crystal	case	theory	remark	maximum total ionisation cross section by electron impact [Å²]	electron ionization (EI) cross-section peak energy [eV]
gaseous Rh(C2H4)2	name: bis(ethylene)rhodium	binary-encounter-Bethe (BEB) theory on Hartree-Fock orbitals with an ωB97M-V threshold	not checked against measurements; Hartree-Fock's electronic state may differ from DFT's	17.3	74
gaseous NbF2	name: niobium difluoride	binary-encounter-Bethe (BEB) theory on Hartree-Fock orbitals with an ωB97M-V threshold	not checked against measurements; Hartree-Fock's electronic state may differ from DFT's	6.33	94
gaseous SeEtCl	name: chloro(ethyl)selenium	binary-encounter-Bethe (BEB) theory on Hartree-Fock orbitals with an ωB97M-V threshold	not checked against measurements	12.7	68
gaseous CoMe(CO)2	name: dicarbonyl(methyl)cobalt	binary-encounter-Bethe (BEB) theory on Hartree-Fock orbitals with an ωB97M-V threshold	not checked against measurements; its ionization threshold is unsure; Hartree-Fock's electronic state may differ from DFT's	10.7	94
gaseous H3PO4	name: phosphoric acid	binary-encounter-Bethe (BEB) theory on Hartree-Fock orbitals with an ωB97M-V threshold	not checked against measurements	8.72	98
gaseous CHI3	name: triiodomethane	binary-encounter-Bethe (BEB) theory on Hartree-Fock orbitals with an ωB97M-V threshold	not checked against measurements	17.5	56
gaseous ScOF	name: fluorooxoscandium	binary-encounter-Bethe (BEB) theory on Hartree-Fock orbitals with an ωB97M-V threshold	not checked against measurements; Hartree-Fock's electronic state may differ from DFT's	6.57	92
gaseous AsOCl3	name: trichlorooxoarsenic	binary-encounter-Bethe (BEB) theory on Hartree-Fock orbitals with an ωB97M-V threshold	not checked against measurements	12.7	78